Computed values

r2SCAN run on rhombohedral Ti-Ta-Sn compound Ti3Ta3Sn2 (R32) finished: 3d orbital population per Ti atom (occupied states) = 2.9, centroid of the occupied Ti 3d PDOS (E_F = 0) = -1.44 eV, 5d orbital population per Ta atom (occupied states) = 4.2, centroid of the occupied Ta 5d PDOS (E_F = 0) = -1.77 eV, 5s orbital population per Sn atom (occupied states) = 1.3, centroid of the occupied Sn 5s PDOS (E_F = 0) = -8.48 eV